Calculated properties

IrTe6Br3 (R-3c) (+0.75% uniaxial strain along [0001]) was studied in r²SCAN+rVV10, where its electron effective mass equals 0.35 electron masses. V2GaC MAX phase (-0.5% strain applied along the [1-100] axis) was studied in r2SCAN, where its density of states within about 0.2 eV of the Fermi level equals 0.564 states/eV per atom, its energy relative to the unstrained cell equals 0.277 meV/atom and its uniaxial stress, positive in tension equals -1.514 GPa.